{"compound": "ordered Cd0.6Zn0.4Se0.6Te0.4", "space_group": "Cm, no. 8", "system": "-0.75% uniaxial strain along [100]", "method": "HSE06", "calculated lowest direct band-gap energy E_dir [eV]": 1.360}